Simulation summary

1. monoclinic HfO₂, nearest-neighbor v_O–In_Hf pair, charge -2, spin 1/2, on the O site with 3 Hf at a mean 2.08 Å, about C1 symmetry, nucleus: Hf with 7 O at 2.04 to 2.26 Å, 3.57 Å from the atom with the most spin: DD-PBE0 on HSE06 geometries (remark: hardly checked against measurements for such a metal; the orbital term is left out, and may be large; the isotropic part lacks core polarization) isotropic ¹⁷⁷Hf hyperfine coupling a 10.2 MHz, axial ¹⁷⁷Hf hyperfine coupling b (A∥ = a + 2b) -0.34 MHz